Calculated properties

Sc2O2Se (Fddd) by r2SCAN -> effective hole mass parallel to b 0.46 m_0, hole effective mass along a 1.5 m_0, hole effective mass along the c axis 1.7 m_0
GeO2 (#1) by r2SCAN shifted to the HSE06 gap -> refractive index for 589 nm light polarised at an angle of 24° to the b-axis 1.59, refractive index at 589 nm for light polarized at 21° to a 1.60, refractive index at 49° from [001] at a wavelength of 589 nm 1.61
ZrTi2Ni2 (#127) by r2SCAN -> absorptive part of the interband relative permittivity at 0.5 eV 92, absorptive part of the interband relative permittivity at 0.75 eV 73, absorptive part of the interband relative permittivity at 1 eV 59, absorptive part of the interband relative permittivity at 1.25 eV 42, absorptive part of the interband relative permittivity at 1.5 eV 28, absorptive part of the interband relative permittivity at 2 eV 21
CuGeON (Pmc21) by r2SCAN -> electron band mass 0.53 m_0
Ca2Ni3RuP4 (P-4m2) by r2SCAN -> average net Bader charge per Ca atom 1.38 e, average net Bader charge per Ni atom -0.05 e, average net Bader charge per Ru atom -0.18 e, average net Bader charge per P atom -0.61 e
In2F3 (#12) by HSE06 -> calculated VBM–CBM gap 1.7 eV
C12H12Cl6Cu2Zr (P21/m) by r2SCAN+rVV10 shifted to the HSE06 gap -> nb(589 nm) 1.93, refractive index at 589 nm for light polarized nearly perpendicular to the ab plane 1.96, refractive index at 589 nm for light polarized at 4° to a 2.03
La8PtP3Te4 (R-3m) by r2SCAN+rVV10 -> modulus of elasticity in shear 35.3 GPa, elastic modulus 89.9 GPa, transverse contraction ratio 0.27, ρ 6.46 g cm⁻³, bulk modulus B 65.7 GPa, Ranganathan–Ostoja-Starzewski anisotropy index 1.1
LaAu2In3 (#12) by r2SCAN -> absorptive part of the interband relative permittivity at 0.5 eV 70, absorptive part of the interband relative permittivity at 0.75 eV 58, absorptive part of the interband relative permittivity at 1 eV 50, absorptive part of the interband relative permittivity at 1.25 eV 46, absorptive part of the interband relative permittivity at 1.5 eV 41, absorptive part of the interband relative permittivity at 2 eV 24
LaCoGa2 (#63) by r2SCAN -> average net Bader charge per La atom 1.30 e, average net Bader charge per Co atom -0.71 e, average net Bader charge per Ga atom -0.30 e
KLuTe2 (#166) by HSE06 -> calculated lowest direct bandgap 3.14 eV, calculated band gap with SOC 1.65 eV, calculated direct band gap with SOC 2.75 eV
Nb5W (#65) by r2SCAN -> average net Bader charge per Nb atom 0.18 e, average net Bader charge per W atom -0.91 e